| formula | system | theory | work function [eV] |
|---|---|---|---|
| MoRu2 | (0001) film, about 13 Å thick, with Fe for the outermost Ru | PBEsol | 4.5 |